{"compound": "MgTe", "space_group": "R-3m", "method": "r²SCAN+rVV10", "valence-band separation Ev1 − Ev2 [eV]": 0.49}
{"compound": "AgAu5", "space_group": "Cmmm", "method": "r2SCAN", "optical reflectivity R at 450 nm [%]": 41, "optical reflectivity R at 550 nm [%]": 65, "optical reflectivity R at 633 nm [%]": 93, "optical reflectivity R at 650 nm [%]": 94}